DFT results

Compound & Symmetry & Method & Second-order elastic constant C$_{44}$ [GPa] & Polycrystalline Poisson's ratio ν (Hill average) \\
\hline
tetragonal Sr$_{2}$Pd$_{4}$AuGa$_{3}$ & P-4m2 & PET-MAD-S 1.6 (machine-learned potential) & 20.19 & 0.408 \\